When S on O's site next to a vacancy of O in monoclinic HfO2 (P21/c) (on the O site with 3 Hf neighbours at a mean 2.08 Å and the O site with 3 Hf neighbours at a mean 2.08 Å, net spin 0 μB at charge +2 and 1 μB at charge +1, in a metastable form at charge +1) is calculated with DD-r²SCAN (remark: it has rearranged away from the named sites; such values missed their lab check), the lattice relaxation energy in charge state +2, starting from the relaxed structure of charge state +1 is 1.24 eV, the Huang-Rhys parameter for charge state +2, from the relaxed geometry of charge state +1 is 48, the accepting-mode phonon energy ħΩ for charge state +2, along the +2/+1 configuration coordinate is 21 meV, the lattice relaxation energy in charge state +1, starting from the relaxed structure of charge state +2 is 1.04 eV, the Huang-Rhys parameter for charge state +1, from the relaxed geometry of charge state +2 is 40 and the accepting-mode phonon energy ħΩ for charge state +1, along the +2/+1 configuration coordinate is 21 meV. When a GaInS2Se monolayer of the α-In2Se3 structure type, stacked S-Ga-Se-In-S upward from the bottom (reversed form, fourfold metal above, in the cell of the polar form with fourfold metal below) is calculated with DFT-r2SCAN (remark: not checked against measurements), the total-energy difference E − E(polar) is 428.10 meV per 5-atom cell and the electric potential of the vacuum above relative to the vacuum below is 1.262 V. When an O atom (neighbours Ga at 1.86 Å (which has 4 O), Ga at 1.91 Å (4 O), In at 2.16 Å (5 O)) in amorphous In-Ga oxide (In:Ga = 1:2) (defect-free, quenched sample 1, 1 eV broadening, energy scale calibrated to ZnO's measured peak) is calculated with r²SCAN with a full core hole (remark: such values missed their lab check; a learned potential made the glass), the onset energy of the oxygen K-edge NEXAFS spectrum at the 0.25 Mb level is 532.46 eV, the center of mass of the O K-edge XAS spectrum between 528 and 548 eV is 538.40 eV, the location of the 1st of 3 maxima in the O K-edge absorption cross-section is 534.0 eV, the photon energy of O K-edge absorption peak 2 of 3 is 536.7 eV and the O K-edge absorption peak energy (3rd of 3 peaks) is 539.0 eV. We ran r²SCAN with half a core hole on an O atom (of a hydroxyl; neighbours In at 2.13 Å (which has 6 O), In at 2.29 Å (5 O), In at 2.36 Å (6 O); H at 0.968 Å; 0.97 Å from the defect) at interstitial H (charge +1; as a hydroxyl; nearest metals In at 2.5 Å, In at 2.6 Å, In at 2.7 Å, In at 2.8 Å and In at 3.2 Å) in amorphous oxide of In and Zn in the atomic ratio 5:1 (spectrum broadened by 1 eV, photon energies calibrated using the experimental ZnO peak) (remark: not checked against measurements; a learned potential made the glass) and found that its σ_peak (O K-edge absorption, 1st of 2 peaks) is 0.93 Mb and its X-ray absorption cross-section σ at the 2nd of 2 O K-edge peaks is 1.27 Mb. We ran RPBE on rescaled r²SCAN geometries on one additional Cl atom incorporated in an amorphous Ru80P20 matrix (one supercell, lowest-energy site, neighbors Ru 2.30, Ru 2.30, Ru 2.37, Ru 2.37, Ru 2.59, Ru 2.93 Å, no zero-point energy) (remark: not checked against measurements; a learned potential made the glass) and found that its lowest site solution energy per atom referenced to gaseous Cl2 is 2.36 eV. We ran DFT-PBEsol on one bismuth atom adsorbed on a 1T-phase ZrS2 monolayer (remark: the same calculation in r2SCAN+rVV10 missed its lab check on metal adatoms) and found that its adsorption energy referenced to the isolated gas-phase atom (negative if bound) is -1.288 eV. When the gas-phase ligand-exchange reaction W(CH3)6 + BH3 → WH(CH3)5 + BH2CH3 is calculated with ωB97X-D3(BJ), the newly formed W–H bond distance in product 1 is 1.68 Å, the first-product Mayer bond order for the newly created W–H bond is 0.91, the Hirshfeld charge of W in the first product is 0.58 e, the B–C internuclear separation for the new bond in the second-listed product is 1.56 Å, the Mayer bond order of the new B-C bond in the second product is 1.16 and the Hirshfeld (stockholder) charge on the second product's B atom is 0.18 e. When the band of the skeletal bend at C bonded to two C and Si (mixed with the skeletal bend at CH bonded to two C; one mode per cell) at the reacting site after the step Si-H* + SiPh(OMe)3 → Si-SiPh(OMe)2* + MeOH on dimerized Si(100) slab (2×1 reconstruction, one terminal H per dimer atom) (1.2 nm² surface cell) is calculated with DFT-PBEsol (remark: not checked against measurements; the product may have lower forms; rough, from few k-points), the absolute IR intensity A per cell (E ∥ surface, both directions summed) is 6.4 km/mol. When a Cl atom (bonded to In, and to Al of the surface; one of 3 alike) of intact adsorbed InCl3 on clean α-Al2O3(0001) surface (0.73 nm⁻² coverage) is calculated with HSE06 ΔSCF on r²SCAN+rVV10 geometries (remark: its lab check passed, but had no case like this), the Cl 2p3/2 BE (vs. E_vac of the adsorbate-free surface, one-point calibration to experiment) is 205.25 eV. We ran DFT-r2SCAN on OH-containing Si_3≡Si dangling-bond site near the HfSiO4/Si(001) interface (0.7 Å into the silicon from its upper (001) interface with HfSiO4 (interface 1)) (remark: one site in one model; the site was built around H, so may be tight; a lower structure may be missing; its depth differs with its charge; not checked against measurements) and found that its energy released on binding a free OH radical (positive if bound), charge 0 throughout is 4.58 eV, its binding energy of OH (positive for bound) referenced to the free OH radical, EF at the valence-band maximum of Si is 4.58 eV, its OH binding energy vs. the free radical, positive when bound, EF at Si mid-gap is 4.58 eV and its energy released on binding a free OH radical, Fermi level at the conduction band minimum of Si is 4.49 eV. We ran r²SCAN ΔSCF on a Ga atom (neighbours O at 1.92, 1.94, 2.01 and 2.11 Å; H at 1.71 Å; nearest metal Ga at 2.85 Å; 1.71 Å from the defect) at interstitial H (charge -1; as H on metal; nearest metals Ga at 1.7 Å, Zn at 1.7 Å, Ga at 3.0 Å, Ga at 3.1 Å and Ga at 3.2 Å) in amorphous oxide of Ga and Zn in the atomic ratio 5:1 (remark: not checked against measurements; a learned potential made the glass; usually not the lowest form at this charge; includes a lasting rearrangement of the glass; without the cell's charged background, about 0.2 eV higher per unit of positive charge) and found that its Ga 2p core-level binding energy shift relative to the Ga average in the defect-free film is 0.21 eV. When the band of the bend of OH bonded to Hf and Si (one mode per cell) at the reacting site after the step Hf-O-H* + Ti(OMe)4 → Hf-O-Ti(OMe)3* + MeOH (earlier: HfCl4 binds at O-H and loses Cl as HCl, then H2O replaces the grafted group's Cl with OH, releasing HCl (three times)) on α-cristobalite SiO2(101) with 4.9 single silanols per nm² (1.6 nm² cell) is calculated with r²SCAN+rVV10 (remark: not checked against measurements; the product may have lower forms), the IR intensity per cell with the field normal to the surface is 5.5 km/mol.